Compound  Symmetry  Case  Functional  Ratio of the best axis's peak power factor with electrons at 300 K by AMSET to the worst axis's at that doping  Peak figure of merit with electrons at 300 K for an assumed lattice  Electrons' deformation potential [eV]  Electronic permittivity, as AMSET was given it  Static permittivity, as AMSET was given it
rock-salt BaO  No. 225  temperature: 300, carriers: electrons, doping: 19  DFT-r2SCAN  1.0  0.34  3.4  3.9  70.9